Calculated properties

DFT (PBEsol) run on NaMnSb [P4/nmm], -1% uniaxial strain along [110] finished: magnetic moment = 0.00 μB/atom
DFT (LDA) run on CrPI [P-6m2] finished: magnetic moment = 0.80 μB/atom